compound  space group  system  functional  remark  result
MgMoTeO6  P21212  -  r2SCAN+rVV10  without LO-TO splitting  maximum zone-center phonon frequency (no LO-TO splitting) 979 1/cm
potassium copper zirconium sulfide (KCuZrS3)  Cmcm  temperature: 300 K  DFT-r2SCAN  -  κph 2.6 W/mK; isotopically pure κph 2.6 W/mK; phonon thermal conductivity for a grain size of 100 nm 2.1 W/mK; phonon thermal diffusivity 1.5 mm²/s; volumetric specific heat at constant volume 1.77 MJ/(m³ K); heat-capacity-weighted anharmonic linewidth (% of frequency) 3.4
BaGeV2O8  P-3  -  DFT-r2SCAN  -  vibrational Helmholtz free energy at 50 K 74 meV atom⁻¹; vibrational Helmholtz free energy at 100 K 72 meV atom⁻¹; vibrational Helmholtz free energy at 200 K 62 meV atom⁻¹; vibrational Helmholtz free energy at 298 K 45 meV atom⁻¹; vibrational Helmholtz free energy at 600 K -43 meV atom⁻¹; vibrational Helmholtz free energy at 1000 K -213 meV atom⁻¹
tantalum nickel phosphide (TaNiP)  Pnma  -  DFT-r2SCAN  -  avg. on-site spring constant k of Ta 226 N/m; avg. on-site spring constant k of Ni 145 N/m; avg. on-site spring constant k of P 232 N/m
x-Ca2SiO4  P21/c  electrons  r2SCAN + SOC  -  maximum power factor per unit relaxation time (PF/τ) at 300 K 3.0 ×10¹⁰ W/(m K² s); maximum power factor per unit relaxation time (PF/τ) at 600 K 8.2 ×10¹⁰ W/(m K² s); maximum power factor per unit relaxation time (PF/τ) at 900 K 15 ×10¹⁰ W/(m K² s)
Zn2MnTeO6  C2/c  temperature: 300 K  r2SCAN+U  -  κph 9.0 W/mK; isotopically pure κph 9.0 W/mK; phonon thermal conductivity for a grain size of 100 nm 4.5 W/mK; phonon thermal diffusivity 3.3 mm²/s; volumetric specific heat at constant volume 2.68 MJ/(m³ K); heat-capacity-weighted anharmonic linewidth (% of frequency) 1.9
BiInIrO6  P-31c  -  DFT-r2SCAN  -  avg. on-site spring constant k of Bi 106 N/m; avg. on-site spring constant k of In 256 N/m; avg. on-site spring constant k of Ir 681 N/m; avg. on-site spring constant k of O 180 N/m
Lu2(SO4)3  R-3c  -  DFT-r2SCAN  -  energy above the convex hull 0.0 meV atom⁻¹; crystal binding energy relative to isolated atoms 5.33 eV/atom; ρ_calc 3.81 g/cm3
Ba3SrO4  Pm-3m  -  DFT-r2SCAN  -  nearest-neighbour bond length d(Ba–O) 2.73 angstrom; nearest-neighbour bond length d(Sr–O) 2.73 angstrom
calcium niobium fluoride (CaNb2F12)  C2  hole carriers  HSE06 + SOC  The holes are so heavy that they may hop rather than move in bands, which the calculation assumes  maximum power factor per unit relaxation time (PF/τ) at 300 K 3.4 ×10¹⁰ W/(m K² s); maximum power factor per unit relaxation time (PF/τ) at 600 K 3.9 ×10¹⁰ W/(m K² s); maximum power factor per unit relaxation time (PF/τ) at 900 K 4.1 ×10¹⁰ W/(m K² s)
SiO2  C2221  hole carriers  HSE06 + SOC  -  Seebeck coefficient S at T = 300 K and doping concentration 1e+18 cm⁻³ 695 μV K⁻¹; Seebeck coefficient S at T = 300 K and doping concentration 1e+19 cm⁻³ 496 μV K⁻¹; Seebeck coefficient S at T = 300 K and doping concentration 1e+20 cm⁻³ 298 μV K⁻¹; Seebeck coefficient S at T = 300 K and doping concentration 1e+21 cm⁻³ 109 μV K⁻¹
copper chromium tin sulfide (Cu3Cr8SnS16)  R3m  temperature: 600 K  DFT-r2SCAN  -  50% quantile of the κL-weighted phonon frequency distribution 54 1/cm; 90% quantile of the κL-weighted phonon frequency distribution 103 1/cm